First-principles data

freestanding ZrO2 membrane with (011) faces and 10 cation layers, derived from the monoclinic P21/c polymorph, bare; r²SCAN+rVV10 (remark: the same calculation in HSE06 missed its lab check; the k-mesh can miss a band edge); ionisation energy (from the bulk band edge, mean of both faces) 6.28 eV
vacuum-separated HfO2 (100) slab containing 6 cation planes and constructed from the nonpolar orthorhombic structure (space group Pbcn), indexed on a 4.9 × 5.7 × 5.2 Å cell, at +1.5% biaxial strain, bare; HSE06 on r²SCAN+rVV10 geometries (remark: not checked against measurements; the k-mesh can miss a band edge); ionisation energy (mean of both faces) 8.54 eV; electron affinity (mean of both faces) 2.83 eV; computed band gap (counting any surface states) 5.71 eV